DFT results

BiCuTe₂ (Pnma) by Boltzmann equation in r²SCAN+rVV10 => mean width of the phonons, as a share of their frequency, in r2SCAN at 300 K 3.1 %
orthorhombic LuAlO₃ by an optimally tuned hybrid with spin-orbit coupling => computed band gap 8.98 eV
Zn₂SiTe₄ (I4̄2m) by r²SCAN with spin-orbit coupling => band gap with spin-orbit coupling in r2SCAN 1.31 eV
SrCd₄O₅ (I4/m) by hybrid DFT (HSE06) => computed band gap 1.64 eV